monoclinic intermetallic V3W6Cr2 (space group C2/m, no. 12), (110) surface plane, 8.5 Å film; HSE06; work function: 4.7 eV
tetragonal Sc10SnSiSe8 (space group P4/m, no. 83); GGA-PBEsol; volume: 20 Å³/atom